DFT results

## fcc Cu(111) / Al2Mo-terminated R-3c Al5Mo(0001) junction, listed from the bottom up, matched at 4:1 surface cells, strained by up to 1.6%, each crystal's close-packed rows turned from the last one's by 28°
DFT (r2SCAN) results
remark: this method missed its lab check; an idealized interface
Wad (Al5Mo on Cu): 2.97 J m⁻²

## isolated neutral Ne–Hf atom pair, lowest electronic state found, relative to the separate atoms
scalar-relativistic MP2 results
remark: not checked against measurements; lacks spin-orbit coupling, which matters here
pair potential V(r) at r = 2.8 Å: 0.209 eV
pair potential V(r) at r = 3 Å: 0.128 eV
pair potential V(r) at r = 3.25 Å: 0.065 eV

## low-cristobalite SiO2(101) carrying 4.9 single silanol (≡Si–OH) sites per nm², etch step (*O)SiF3 + CH2F2(g) → *OCH2F + SiF4(g) (CH2F2 breaking the last Si-O back bond; once the site has reacted with 2 HF), 1.63 nm² cell
rev-vdW-DF2//r2SCAN+rVV10 results
remark: not checked against measurements
E_ads of the reactant (negative if bound): -0.36 eV
reaction energy ΔEr (free reactants → free products): -0.07 eV
ΔE_rxn (separated reactants → separated products, best site found): -0.18 eV
energy change on forming the adsorbed products from the separated reactants: -0.46 eV
energy required to desorb the volatile reaction product: 0.39 eV

## MoI* dissociation to Mo* and I* on the Mo(110) surface
rev-vdW-DF2 results
stretched Mo-I bond length in the TS geometry (bond breaking): 4.18 angstrom
modulus of the imaginary harmonic frequency of the transition structure on a rigid slab: 42 cm⁻¹
total net Bader charge of the adsorbed species in the TS geometry: -0.51 e
zero-point energy correction to the forward activation energy: 0.00 eV

## elementary step SiH2I* + * → SiHI* + H* on C54-TiSi2(111) with Si termination
harmonic transition-state theory on rev-vdW-DF2 results
remark: this method missed its lab check on barriers
log10(kf/s⁻¹) at 200 °C: 9.6
log10(kf/s⁻¹) at 300 °C: 10.1
log10(kf/s⁻¹) at 400 °C: 10.5
log10(k_rev/s⁻¹) at 300 °C, per site at unit coverages: 8.8

## the reaction CHCCHCHC* → CCHCHC* + CH* on Co(0001)
harmonic transition-state theory on r2SCAN+rVV10//rev-vdW-DF2 results
remark: the same calculation in rev-vdW-DF2 missed its lab check on barriers; its magnetic state may differ from rev-vdW-DF2's
log10(kf/s⁻¹) at 200 °C: -1.3
log10(kf/s⁻¹) at 300 °C: 1.2
log10(kf/s⁻¹) at 400 °C: 3.0
log10(k_rev/s⁻¹) at 300 °C, per site at unit coverages: 8.9

## α-Al2O3 (R-3c), Ca on Al's site next to interstitial H, charge +1, C1 symmetry
RPBE at r2SCAN's lattice results
H–O bond length at the defect: 1.004 angstrom
H···O distance from the defect H atom to the nearest acceptor it points toward: 1.707 angstrom

## ligand loss from adsorbed Ir(cyclo[C(CH2)CHCHCHCH])(chd) to give Ir(chd)* and cyclo[C(CH2)CHCHCHCH]* on Ir(211), chd: 1,3-cyclohexadiene
r2SCAN+rVV10//rev-vdW-DF2 results
remark: the same calculation in rev-vdW-DF2 missed its lab check; a pose with a barely broken bond is lower; an earlier saddle may be higher
transition-state energy relative to the adsorbed reactant: 0.17 eV